First-principles data

We ran r2SCAN shifted to the HSE06 gap on WRh2Ba3O9 (P63/mmc) and found that its refractive index n (λ → ∞) is 2.36, its high-frequency dielectric constant is 5.56, its index of refraction at 589 nm is 2.47, its long-wavelength Δn is 0.065, its optical anisotropy Δn (589 nm) is 0.080 and its Abbe number is 15.

We ran r2SCAN shifted to the HSE06 gap on beta-zinc oxalate and found that its refractive index n (λ → ∞) is 1.72, its high-frequency dielectric constant is 2.96, its index of refraction at 589 nm is 1.74, its long-wavelength Δn is 0.275, its optical anisotropy Δn (589 nm) is 0.289 and its Abbe number is 49.

We ran r2SCAN shifted to the HSE06 gap on TbNaO2 (I41/amd) and found that its refractive index n (λ → ∞) is 1.83, its high-frequency dielectric constant is 3.36, its index of refraction at 589 nm is 1.86, its long-wavelength Δn is 0.032, its optical anisotropy Δn (589 nm) is 0.033 and its Abbe number is 40.

We ran r2SCAN shifted to the HSE06 gap on CuBaH3 (Cmc21) and found that its refractive index n (λ → ∞) is 2.30, its high-frequency dielectric constant is 5.31, its index of refraction at 589 nm is 2.54, its long-wavelength Δn is 0.027, its optical anisotropy Δn (589 nm) is 0.039 and its photon energy at which the direct absorption coefficient reaches 1 μm⁻¹ is 2.73 eV.